compound	case	functional	remark	result
CH2NH2(ads) → CHNH2(ads) + H(ads) on Al-terminated NiAl(100)	-	rev-vdW-DF2	this method missed its lab check	activation energy (Ea) relative to the adsorbed reactant state 1.53 eV
reaction ScCp3* → ScCp2* + (Cp)* on Al/Sc-terminated Al3Sc(111) precovered with 15.3 Al per nm²	surface cell area 2.03 nm²	RPBE//rev-vdW-DF2	the surface itself rearranges; the layer rearranges into a higher form than its reference, and a lower one may exist; only an estimate, as no saddle converged	activation energy (Ea) relative to the adsorbed reactant state 0.83 eV; TS energy vs. gas-phase reactant 0.92 eV
CH3 loss from Al(CH3)3* to give Al(CH3)2* and CH3* on Ru(10-15) with a pre-existing adlayer of 7.4 CH3 per nm²	surface cell area 1.35 nm²	optB88-vdW//rev-vdW-DF2	the same calculation in rev-vdW-DF2 missed its lab check on clean surfaces' barriers; a bond is so stretched that an adsorbate may be little more than its pieces; the layer rearranges into a higher form than its reference, and a lower one may exist; an adsorbed state may be short-lived	activation energy (Ea) relative to the adsorbed reactant state 0.12 eV
*Ta(CH3O)5(NH2) → *Ta(CH3OH)(CH3O)4(NH) on ε-TaN(10-11) (N-terminated)	-	r2SCAN+rVV10//rev-vdW-DF2	the same calculation in rev-vdW-DF2 missed its lab check; the barrier may be far too high, as the path may not begin at the reactant's lowest pose; only an estimate, as no saddle converged	activation energy (Ea) relative to the adsorbed reactant state 0.93 eV
Ni(CO)4* → Ni(CO)3* + CO* over NiSi(111) terminated by Ni and Si, CO precoverage 6.9 nm⁻²	surface cell area 1.16 nm²	optB88-vdW//rev-vdW-DF2	the same calculation in rev-vdW-DF2 missed its lab check on clean surfaces' barriers; the surface itself rearranges; the layer rearranges into a higher form than its reference, and a lower one may exist	activation energy (Ea) relative to the adsorbed reactant state 0.50 eV; TS energy vs. gas-phase reactant -0.13 eV
reaction Ir(MeCp)(chd)* → Ir(chd)* + (MeCp)* on Ir(111) precovered with 5.6 CO per nm²	1.61 nm² cell, chd: 1,3-cyclohexadiene	optB88-vdW//rev-vdW-DF2	the same calculation in rev-vdW-DF2 missed its lab check on clean surfaces' barriers; includes a transfer of charge that depends on the cell, and is probably overstated; DFT didn't follow the whole path	activation energy (Ea) relative to the adsorbed reactant state 0.82 eV
the reaction CH3C(CH)CH2* → CH3C(CH)CH* + H* on Al/Cu-terminated θ-CuAl2(101)	-	RPBE//rev-vdW-DF2	the surface itself rearranges	activation energy (Ea) relative to the adsorbed reactant state 1.33 eV
CH3N(CH)CH2(ads) → CH3N(CH)CH(ads) + H(ads) on the Pt(111) surface	-	r2SCAN+rVV10//rev-vdW-DF2	the same calculation in rev-vdW-DF2 missed its lab check	activation energy (Ea) relative to the adsorbed reactant state 0.71 eV
dissociation of adsorbed SiHBr3 into adsorbed SiHBr2 and Br on Mo/Si-terminated tetragonal MoSi2(110)	-	optB88-vdW//rev-vdW-DF2	the same calculation in rev-vdW-DF2 missed its lab check; it probably has a faster way to split; the saddle is mainly another motion than the bond's breaking; further bonds break past the saddle	activation energy (Ea) relative to the adsorbed reactant state 0.32 eV; TS energy vs. gas-phase reactant -2.11 eV
the reaction Ru(CH3C(O)CHC(CH2)O)(acac)(CO)2* → Ru(acac)(CO)2* + CH3C(O)CHC(CH2)O* on Al/Ru-terminated RuAl(110)	acac: acetylacetonate	RPBE//rev-vdW-DF2	the barrier may be far too high, as the path may not begin at the reactant's lowest pose; the top lies below the separated reactants or products	activation energy (Ea) relative to the adsorbed reactant state -0.28 eV
reaction Ni(CH2CHCH2)(Cp)* → Ni(CH2CHCH)(Cp)* + H* on Ni-terminated δ-Ni2Si(100) (axes b < a < c)	-	optB88-vdW//rev-vdW-DF2	the same calculation in rev-vdW-DF2 missed its lab check; an adsorbate's ring lies on the surface, and has nearly left its metal	activation energy (Ea) relative to the adsorbed reactant state 0.53 eV
HI* dissociation to H* + I* on I-precovered (6.5 nm⁻²) Al-terminated Al3Ta(110)	surface cell area 1.4 nm²	optB88-vdW//rev-vdW-DF2	the same calculation in rev-vdW-DF2 missed its lab check on clean surfaces' barriers; the layer has a lower arrangement that the search missed	activation energy (Ea) relative to the adsorbed reactant state 0.80 eV; TS energy vs. gas-phase reactant 0.47 eV